First-principles data

hydroxylated monoclinic HfO2(-111) surface (2.3 terminal OH/nm², 2.3 bridging OH/nm²), C atom (in C8H20N2OTa; bonded to 3 H and C; C-C 1.52 Å; one of 2 alike) of the adsorbed product of the step O-Ta(NtBu)(NEt2)2* + H2O → O-Ta(NtBu)(NEt2)(OH)* + HNEt2 (earlier: Ta(NtBu)(NEt2)3 binds at O-H and loses NEt2 as HNEt2), coverage 0.76 per nm² / r2SCAN ΔSCF on r2SCAN+rVV10 geometries (remark: not checked against measurements; the product may have lower forms) / core-level C 1s binding-energy shift (relative to C bonded to 3 H and C in gaseous Ta(NtBu)(NEt2)3, C-C 1.53 Å): 0.54 eV / initial-state part of the C 1s shift (relative to C bonded to 3 H and C in gaseous Ta(NtBu)(NEt2)3, C-C 1.53 Å): 1.07 eV / final-state (screening) part of the C 1s shift (relative to C bonded to 3 H and C in gaseous Ta(NtBu)(NEt2)3, C-C 1.53 Å): -0.53 eV